Simulation summary

- V14Se3S25 in P3: r2SCAN+rVV10 volume 18.6 Å^3/atom
- BaPdH3 in Pm-3m, no. 221: r2SCAN volume 12.5 Å^3/atom